DFT results

## rhombohedral MgTi3N4 in R-3m
r²SCAN results
spectral width of the transparent region above the lowest plasmon frequency: 0.00 eV
width of the spectral range with hyperbolic behavior: 0.40 eV
metric chroma (C*): 15
L*: 50
a* (+ red, − green): 14
b*: -5

## tetragonal CuMg4O5 in I4/mmm
r²SCAN results
spectral width of the transparent region above the lowest plasmon frequency: 4.31 eV
width of the spectral range with hyperbolic behavior: 1.30 eV
metric chroma (C*): 8
L*: 27
a* (+ red, − green): 0.00
b*: -8